DFT results

hexagonal tantalum nitride (TaN) [No. 187], Cl trapped at a vacancy of Ta by RPBE on rescaled r²SCAN geometries (remark: not checked against measurements; the small cell strains the interstitial, raising its energy) -> log10 of the vacancy-to-host-atom ratio at which half of the chlorine is trapped at 100 °C -73.6, log10 of the vacancy-to-host-atom ratio at which half of the chlorine is trapped at 400 °C -41.0, log10 of the vacancy-to-host-atom ratio at which half of the chlorine is trapped at 800 °C -25.8
TiAlN2 [I41/amd], Cl trapped at a vacancy of Ti by r2SCAN meta-GGA (remark: not checked against measurements; the small cell strains the interstitial, raising its energy; the lone vacancy reconstructs, with one Al atom moved from its own site to a site of Ti) -> log10 of the vacancy-to-host-atom ratio at which half of the chlorine is trapped at 100 °C -22.6, log10 of the vacancy-to-host-atom ratio at which half of the chlorine is trapped at 400 °C -12.3, log10 of the vacancy-to-host-atom ratio at which half of the chlorine is trapped at 800 °C -7.6